Computed values

an YAlCO(11-20) slab [P6_3mc, hexagonal] (outermost layer YAlCO, subsurface YAlCO) was studied in r2SCAN, where its isotropic part of the surface stress tensor (positive for tension) equals -0.3 N/m.